Simulation summary

Calculations on the band of the skeletal bend at CH bonded to two C and Hf (mixed with the bend of CH bonded to two C and Hf; skeletal bend at Hf bonded to five C, N and two O; 2 modes per cell) at the reacting site after the step O-H* + O-Hf(C5H5)(NMe2)2* → (O)2Hf(C5H5)(NMe2)* + HNMe2 (earlier: HfCp(NMe2)3 binds at O-H and loses NMe2 as HNMe2) on SiO$_{2}$ (amorphous, surface OH: 4.1 nm⁻²) (cell area 1.5 nm²) with rev-vdW-DF2 (remark: such values missed their lab check in r2SCAN+rVV10; one small patch, and a learned potential made the glass; the product may have lower forms) yield a harmonic vibrational frequency (intensity-weighted average) of 833 cm^-1.
With LAK on r2SCAN geometries, we obtain for a Zn atom (neighbours O at 1.88, 1.94, 2.05 and 2.06 Å; nearest metal Zn at 2.91 Å; 4.56 Å from the defect) at an O vacancy (charge +1; the missing O was bonded to 1 In and 2 Ga; nearest metals Ga at 1.7 Å, In at 2.2 Å, Ga at 2.5 Å, Zn at 3.0 Å and Ga at 3.5 Å) in InGaZnO$_{4}$ (amorphous, low density, 5.53 g/cm³) (remark: a learned potential made the glass; it may ionize in a larger cell; this form is never the stable one in HSE06) a s-orbital spin population in the atom's PAW sphere of 0.005 electrons, a p contribution to the atom's net spin in its projector augmented-wave (PAW) sphere of 0.004 electrons and an on-site d spin population (PAW sphere) of 0.000 electrons.
Calculations on the reaction Mo(C6H6)2 → Mo(C6H6)* + C6H6 at a full inhibitor layer of bis(dimethylamino)dimethylsilane (bound by SiMe2(NMe2)2 + H* → SiC4H12N* + C2H7N; 1.8 per nm²), less one molecule per cell, on amorphous Al$_{2}$O$_{3}$ with 7.2 OH per 100 Å² of surface (supercell area 1.11 nm², p$_{gas}$ = 10 Pa) with transition-state theory on r2SCAN+rVV10 (remark: not checked against measurements; a structure isn't fully relaxed; from a constrained structure, not a true saddle; one patch of a glass that a learned potential made; the slab has a lower form; the true top may be higher; with estimated vibrations) yield a base-10 logarithm of the reactive sticking coefficient, 250 °C of -17.5.
Calculations on an ordered monolayer of the carboxylic acid C12H24O2 (R-COOH → RCOO* + ½ H2, R = undecyl) on pristine W(110) (Γ = 3.54 molecules nm⁻², 1/cell) with rev-vdW-DF2 (remark: a carboxylate has bent over, and binds through its carbon too) yield a number of gauche torsions along the tails, N$_{g}$ of 0 per cell, a mean number of surface anchoring bonds of 6 per molecule, a mean bonding distance between oxygen in the molecule and tungsten in the surface of 2.19 angstrom and a mean bonding distance between carbon in the molecule and tungsten in the surface of 2.46 angstrom.
Calculations on atomic S adsorbed on clean Co(0001) (adsorbate loading of 1.19 per nm²) with r2SCAN+rVV10 yield an E$_{def}$,surf of 0.12 eV, an adsorbate-slab interaction energy, excluding deformation energies of -5.40 eV, an adsorption energy contribution from nonlocal vdW correlation of -0.19 eV, a zero-point vibrational energy difference upon adsorption of 0.04 eV and a maximum adsorbate vibrational wavenumber (harmonic approximation) of 402 cm^-1.
Calculations on Ru(MeCp) adsorbed on Ru(0001) with r2SCAN+rVV10//rev-vdW-DF2 (remark: the same calculation in rev-vdW-DF2 missed its lab check) yield an E$_{f}$ [reference phases: Ru(s), CH$_{4}$(g), H$_{2}$(g)] of 5.89 eV.
Calculations on a free-standing (001) film of 12 cation layers cut from polar orthorhombic (Pca21) HfO2 (polar axis c, with 1 × (OH⁻ added on the positive face and H⁺ added on the negative face) per 26 Å² cell) with r2SCAN+rVV10 (remark: not checked against measurements) yield a (d_7,8 − d$_{bulk}$)/d$_{bulk}$ for cation planes numbered from the +P face of -0.3 %, a (d_8,9 − d$_{bulk}$)/d$_{bulk}$ for cation planes numbered from the +P face of -0.2 %, a (d_9,10 − d$_{bulk}$)/d$_{bulk}$ for cation planes numbered from the +P face of -0.3 %, a (d_10,11 − d$_{bulk}$)/d$_{bulk}$ for cation planes numbered from the +P face of 0.4 % and a (d_11,12 − d$_{bulk}$)/d$_{bulk}$ for cation planes numbered from the +P face of -1.3 %.
Calculations on the etch step F2(g) → F (on a further Si) + F (on its neighbour Ge and a further Si), with the surface's Ge-Si parted (the first reaction of F2 near the Si-Ge back bond of (*Ge)2SiF2; once the site has reacted with 1 F2; Ge in place of two of the site's Si neighbours) on Si(100)(2×1)-F, one F atop each dimer atom (1.18 nm² surface cell) with rev-vdW-DF2//r2SCAN+rVV10 (remark: not checked against measurements) yield an energy of adsorption before the reaction step (negative if bound) of -0.10 eV and a reaction energy from the separated reactants to the product of -5.47 eV.
With HSE06 (relaxed in HSE06), we obtain for the nitrogen-on-oxygen substitutional defect in amorphous indium-gallium-zinc oxide (In:Ga:Zn molar ratio of 2:1:3) (O site, d(O–In) = 2.19, 2.22, 2.23, 2.25 Å in the pristine structure) (remark: a learned potential made the glass; not checked against measurements, and a related check on crystals missed; the RPA puts such levels lower in energy; one site in one model) a transition level ε(-1/+1) measured down from the CBM of 0.79 eV.
With a mean-field microkinetic model on RPBE//rev-vdW-DF2 (worse than guessing on published processes), we obtain for three-step thermal Mo ALD on Mo(110) (cyclopentadienylmolybdenum tricarbonyl hydride, then O$_{2}$, then NH$_{3}$) (doses: 10 Pa for 2 s then 100 Pa for 10 s then 100 Pa for 10 s, with 5 s purges) (remark: this model missed its lab check; the model has no sink for the precursor's carbon, so any that stays limits growth; saturation is unsure, as dense layers rebuild the surface; self-limited growth; growth that counts as self-limited may still rise with the dose) a net areal density of Mo atoms added per cycle at 400 °C of 3.1 atoms/nm².
Calculations on a Ga atom (neighbours O at 1.83, 1.90 and 1.90 Å; nearest metal Ga at 2.99 Å; 1.69 Å from the defect) with the most spin in its sphere at an O vacancy (charge +1; the missing O was bonded to 3 Ga; nearest metals Ga at 1.7 Å, Ga at 1.7 Å, Zn at 3.1 Å, Ga at 3.3 Å and Zn at 3.3 Å) in amorphous In-Ga-Zn oxide (In:Ga:Zn = 1:3:2) with HSE06 on r2SCAN geometries (remark: not checked against measurements; a learned potential made the glass; this method's Ga and In couplings were 30 to 70% too small in two measured radicals; the isotropic part lacks core polarization; this form is never the stable one in HSE06) yield an A$_{iso}$(⁶⁹Ga) of 1989 MHz, a smallest-magnitude principal component of the ⁶⁹Ga HFC tensor of 1917 MHz, a principal value of A(⁶⁹Ga) with the second-largest magnitude of 1919 MHz and a ⁶⁹Ga HFC tensor principal value of greatest magnitude of 2131 MHz.
Calculations on a substrate-free ZrO$_{2}$ film with a thickness of 8 cation layers, cut parallel to the (001) plane of the polar Pca21 crystal (pristine surfaces, polar along [001], lateral lattice parameters relaxed, initial cell areas, faces identified by the initial polarization) with one-shot HSE06 on r2SCAN+rVV10 orbitals and geometries (remark: not checked against measurements; the film left that phase as it relaxed, and what it became depends on the search; the k-mesh can miss a band edge) yield an ionization potential (IP) on the positive-polarization side of 8.48 eV, an IP (P⁻ surface) of 8.48 eV, an electron affinity of the positive polar surface of 3.06 eV, an electron affinity (negative polarization face) of 3.05 eV and a calculated electronic band gap (counting any surface states) of 5.42 eV.
With r²SCAN, we obtain for an H atom (neighbours Ga at 1.84 Å (which has 4 O), In at 2.03 Å (4 O); nearest O at 2.48 and 2.62 Å) at an O vacancy holding one H (charge 0; as H on metal; the missing O was bonded to 1 In and 2 Ga; nearest metals In at 1.8 Å, Ga at 1.9 Å, Ga at 2.4 Å, Zn at 2.8 Å and In at 3.0 Å) in amorphous In-Ga-Zn-O (In:Ga:Zn = 2:3:1) (remark: a learned potential made the glass; this form is never the stable one in HSE06) a s-orbital spin population in the atom's PAW sphere of 0.075 electrons.
Calculations on (benzene)(1,3-cyclohexadiene)ruthenium adsorbed on bare Cu2O(111) (coverage 0.81 per nm², intact) with r2SCAN+rVV10 (remark: partly dissociated, with a bond stretched by over 18%) yield an E$_{def}$,surf of 0.90 eV, a deformation energy of the adsorbate of 2.71 eV, an adsorbate-slab interaction energy, excluding deformation energies of -5.13 eV and an adsorption energy contribution from nonlocal vdW correlation of -0.87 eV.
With r2SCAN ΔSCF, we obtain for a Ga atom (with a share of the trapped electrons; neighbours O at 1.95, 1.97 and 1.98 Å; nearest metal Ga at 2.46 Å; 2.45 Å from the defect) at an O vacancy holding one H (charge -1; as H on metal; the missing O was bonded to 3 Ga; nearest metals Ga at 1.7 Å, Ga at 1.8 Å, Ga at 2.5 Å, Ga at 3.0 Å and Ga at 3.7 Å) in amorphous-phase Ga$_{2}$O$_{3}$ (remark: not checked against measurements; a learned potential made the glass; metals trap two of the electrons, and in HSE06 such forms are almost never as stable as charge +1; without the cell's charged background, about 0.2 eV higher per unit of positive charge) a Ga 2p core-level shift (CLS) from the mean Ga binding energy in the pristine film of -0.06 eV.
With r2SCAN on r2SCAN+rVV10 geometries, we obtain for a freestanding Hf$_{0.5}$Zr$_{0.5}$O$_{2}$ membrane with (100) faces and 5 cation layers, derived from the centrosymmetric Pbcn polymorph (pristine surface, alternating planes of hafnium and zirconium, indexed using lattice parameters 4.9, 5.7 and 5.2 Å) (remark: not checked against measurements) a surface energy per unit area (mean of both faces) of 2.04 J m⁻², an energy above the bulk monoclinic (P21/c) polymorph of 860.9 meV per cation, an E$_{rel}$ of the parent crystal (reference: bulk monoclinic P21/c) of 107.4 meV per cation and a magnitude of the vacuum potential step across the slab of 0.00 eV.
With HSE06, we obtain for $\mathrm{Ge_{i}}$ in zincblende Si$_{0.5}$Ge$_{0.5}$ (an ordered alloy, charge +1, spin 1/2, about Cs symmetry, nucleus: Si with 4 Ge at 2.40 to 2.51 Å and 1 Si at 2.44 Å, 2.44 Å from the atom with the most spin, mean of 2 alike) (remark: this charge is never the stable one; the isotropic part lacks core polarization) a weakest principal silicon-29 hyperfine coupling of -41.3 MHz, a ²⁹Si hyperfine parameter A$_{2}$ (principal values ordered by magnitude) of -42.2 MHz and a largest-magnitude principal value of the ²⁹Si hyperfine tensor of -48.1 MHz.
Calculations on interstitial H at the coincidence interface of Si-terminated CoSi2(111) with Ta-terminated WC-type TaN(0001) (one solute atom per 0.86 nm², matched at 7:12 surface cells, rotated by 10.9°, TaN strained by -2.2% and -2.2%) with r²SCAN (remark: this method missed its lab check; an idealized interface, with no sites tried inside the TaN; the conductor would break within itself first) yield a change in ideal work of separation per segregant atom, Rice-Wang thermodynamic model, segregant on the TaN fracture surface (negative if embrittling) of -1.08 eV and a change in Griffith work of interfacial separation due to the solute, per unit area, solute on the TaN free surface after cleavage of -0.20 J m⁻².
Calculations on the reaction SiH2I* → SiH2* + I* on Si-terminated IrSi(011) (axes b < a < c) with RPBE//rev-vdW-DF2 (remark: not checked against measurements) yield a reaction energy E$_{rxn}$, non-interacting separate adsorbates of -0.24 eV.
With HISS, we obtain for Cr on In's site in bixbyite In2O3 (space group Ia-3) (on the In site with 6 O neighbours at a mean 2.19 Å, net spin 1 μB at charge +2 and 2 μB at charge +1) (remark: the carrier changes its orbital on the way; the host also self-traps holes; such barriers missed their lab check, and real ones can be far lower) a classical barrier for hole capture at charge state +1 (configuration-coordinate diagram) of 0.09 eV and a nonradiative hole capture barrier in the Marcus approximation, charge state +1 before capture of 0.08 eV.